DFT results

Crystal & Space group & Method & Result \\
\hline
Sc$_{2}$Ni$_{2}$Zn$_{3}$ & C2/m & DFT-r2SCAN & average partial charge on scandium by Bader partitioning 1.52 e; average partial charge on nickel by Bader partitioning -0.83 e; average partial charge on zinc by Bader partitioning -0.46 e \\
RbYVCl$_{6}$ & P$\bar{3}$1c & r2SCAN+U+rVV10 & Weiss temperature θ$_{W}$ 0.96 K \\